| crystal | space group | case | functional | remark | result |
|---|---|---|---|---|---|
| Im-3m chromium(100) on P63mc molybdenum mononitride (10-10) | - | - | r²SCAN+rVV10 | the work of separation and contact potential missed their lab checks | contact potential -1.01 eV |
| HfCo6Ge6 | P6/mmm | - | r2SCAN | - | energy of the lowest-lying plasmon 19.91 eV; spectral width of the hyperbolic regime 0.27 eV |
| Y4N2S3 | Pnnm, #58 | S-on-N antisite defect, under the most favorable growth conditions for the defect | r²SCAN with HSE06 band edges | further charges may be stable | ΔE_f(q = +1) with the Fermi energy at the VBM -1.11 eV; ΔE_f(q = 0) with the Fermi energy at the VBM 0.96 eV |
| Ti3IrTe6 | R-3, #148 | - | r2SCAN | - | electric field gradient (EFG) V_zz at iridium nuclei -3.36 ×10²¹ V/m²; (V_xx − V_yy)/V_zz at the Ir site 0.00; magnitude of the Ir quadrupole coupling constant 66.4 MHz; highest ν_NQR(Ir) 33.2 MHz |
| Y2Si2O7 | P21/m | interstitial O | r²SCAN with HSE06 band edges | - | (2+/+) thermodynamic transition level above the valence band edge 0.16 eV |
| Ba2ZnN2 | I4/mmm, #139 | Ba-site Pm, under the most favorable growth conditions for the defect | r²SCAN with HSE06 band edges | further charges may be stable | ΔE_f(q = +1) with the Fermi energy at the VBM -0.42 eV; ΔE_f(q = 0) with the Fermi energy at the VBM 0.84 eV |
| PtSiBi | R-3m | - | r²SCAN+rVV10 | - | electric field gradient (EFG) V_zz at platinum nuclei 6.66 ×10²¹ V/m²; (V_xx − V_yy)/V_zz at the Pt site 0.00 |
| Sc3AuGa3 | Imm2, #44 | - | r2SCAN | - | electric field gradient (EFG) V_zz at gold nuclei 35.3 ×10²¹ V/m²; (V_xx − V_yy)/V_zz at the Au site 0.09; magnitude of the Au quadrupole coupling constant 467 MHz; highest ν_NQR(Au) 234 MHz |
| AuSnTe | Pca21, #29 | - | r²SCAN+rVV10 | - | electric field gradient (EFG) V_zz at gold nuclei -3.46 ×10²¹ V/m²; (V_xx − V_yy)/V_zz at the Au site 0.46; magnitude of the Au quadrupole coupling constant 45.8 MHz; highest ν_NQR(Au) 23.7 MHz |
| Cu2Al2Te3S | C2, #5 | - | r²SCAN+rVV10 | - | 1D u_rms(Cu) at 0 K 0.052 angstrom; 1D u_rms(Al) at 0 K 0.053 angstrom; 1D u_rms(Te) at 0 K 0.038 angstrom; 1D u_rms(S) at 0 K 0.051 angstrom |
| Sc2O2Se | P63/mmc | - | HSE06 + spin-orbit coupling | - | intrinsic conductivity normalised by the relaxation time τ at 900 K 2.2e-05 ×10¹⁸ per Ω m s |
| Ba2CdB6O12 | R-3 | at 300 K | r2SCAN | - | phonon thermal conductivity κ_ph in grains of size 100 nm 2.0 W/mK; specific-heat-weighted anharmonic phonon linewidth in percent of frequency 2.6 |